Computed values

DFT-r2SCAN predicts that an O monovacancy next to 2 Al substituted for 2 Hf near the interface of amorphous InGaZn4O7 capped with amorphous HfO2 (0.2 Å into the amorphous HfO2 from interface 1) (remark: one site in one model; the defect moves or rebonds away from this site; a lower structure may be missing; includes a wider rearrangement of the stack; not checked against measurements) has a passivation reaction energy (negative if exothermic) exchanging atoms with fcc Al and hcp Hf (Fermi level at mid-gap of amorphous InGaZn4O7) of 7.88 eV.

HISS predicts that an O vacancy with 2 Al in place of 2 Hf beside it near the interface of monoclinic HfO2(001) on amorphous SiO2 (0.7 Å into the monoclinic HfO2 from interface 1) (remark: one site in one model; a hybrid's energy for a metal is a doubtful reference; not checked against measurements) has a passivation reaction energy (negative if exothermic) exchanging atoms with fcc Al and hcp Hf (Fermi level at mid-gap of monoclinic HfO2) of 4.19 eV.